First-principles data

formula  space group  functional  cell volume per atom [A^3/atom]
Cd2Sn2SbP3  C2  r2SCAN  28
Co₂Nb₄PdTe₁₂  C2/m, no. 12  r2SCAN+rVV10  26